We ran DFT (r2SCAN) on Sr3WO6 (R-3) and found that its electronic permittivity is 3.91, its lowest optical vibration at Γ is 85 cm⁻¹, its highest vibration at Γ, with the longitudinal shift is 809 cm⁻¹ and its mean frequency of the polar vibrations is 107 cm⁻¹.
We ran DFT (r2SCAN) on LuMgF5 (Pmma) and found that its electronic permittivity is 2.08, its lowest optical vibration at Γ is 21 cm⁻¹ and its highest vibration at Γ, with the longitudinal shift is 650 cm⁻¹.
We ran DFT-PBEsol on K$_{2}$O$_{3}$Sn$_{2}$ (R32, no. 155) and found that its electronic permittivity is 5.21, its lowest optical vibration at Γ is 17 cm⁻¹, its highest vibration at Γ, with the longitudinal shift is 710 cm⁻¹ and its frequency of K in step with its own copies is 119 cm⁻¹.
When Ba$_{2}$Ge$_{2}$O$_{9}$Te (I222, no. 23) is calculated with DFT (r2SCAN), the electronic permittivity is 3.62, the lowest optical vibration at Γ is 69 cm⁻¹, the highest vibration at Γ, with the longitudinal shift is 731 cm⁻¹ and the mean frequency of the polar vibrations is 187 cm⁻¹.
We ran DFT-PBEsol on dilithium tetraborate (I4$_{1}$cd, no. 110) and found that its electronic permittivity is 2.62, its lowest optical vibration at Γ is 94 cm⁻¹, its highest vibration at Γ, with the longitudinal shift is 1480 cm⁻¹ and its polar coupling factor 1/ε∞ − 1/ε0 is 0.221.
When CuKSe$_{3}$Zr (Cmcm, no. 63) is calculated with DFT (r2SCAN), the electronic permittivity is 8.99.
We ran DFT (r2SCAN) on Cl$_{5}$Li$_{3}$NbO (P2/m, no. 10) and found that its electronic permittivity is 3.82.
We ran DFT (r2SCAN) on HfKLiSe$_{3}$ (Cmcm, no. 63) and found that its electronic permittivity is 6.36, its lowest optical vibration is 37 cm⁻¹, its highest vibration at Γ, with the longitudinal shift is 463 cm⁻¹, its largest principal refractive index is 2.78 and its largest principal Born charge of Hf is 7.54 e.
When molybdic oxide (Pm$\bar{3}$m, no. 221) is calculated with DFT (r2SCAN), the electronic permittivity is 11.84, the lowest optical vibration at Γ is -466 cm⁻¹ and the highest vibration at Γ, with the longitudinal shift is 858 cm⁻¹. Experiment gives MoO3 (Pnma) an electronic permittivity of 5.31.
When TiSnO4 (Pnc2) is calculated with DFT (r2SCAN), the electronic permittivity is 5.07, the lowest optical vibration at Γ is 155 cm⁻¹ and the highest vibration at Γ, with the longitudinal shift is 812 cm⁻¹.
We ran DFT (r2SCAN) on Ac$_{2}$Hf$_{3}$O$_{9}$ (P$\bar{3}$c1, no. 165) and found that its electronic permittivity is 4.23, its lowest optical vibration at Γ is 50 cm⁻¹, its highest vibration at Γ, with the longitudinal shift is 848 cm⁻¹ and its mean frequency of the polar vibrations is 126 cm⁻¹.
We ran DFT (r2SCAN) on C$_{6}$Mg$_{2}$N$_{6}$Ru (P$\bar{3}$1m, no. 162) and found that its electronic permittivity is 3.27.
When calcium zirconium borate (R$\bar{3}$, no. 148) is calculated with DFT (r2SCAN), the electronic permittivity is 3.30.
When RbB2F7 (C2) is calculated with DFT (r2SCAN), the electronic permittivity is 1.68, the lowest optical vibration at Γ is 51 cm⁻¹ and the highest vibration at Γ, with the longitudinal shift is 1294 cm⁻¹.
When CaCN2 (R-3m) is calculated with hybrid DFT (HSE06), the electronic permittivity is 3.08, the lowest optical vibration at Γ is 246 cm⁻¹ and the highest vibration at Γ, with the longitudinal shift is 2259 cm⁻¹.
When Li2Pb2Te3 (R-3m) is calculated with DFT (r2SCAN), the electronic permittivity is 12.53, the lowest optical vibration at Γ is 23 cm⁻¹, the highest vibration at Γ, with the longitudinal shift is 340 cm⁻¹ and the mean frequency of the polar vibrations is 29 cm⁻¹.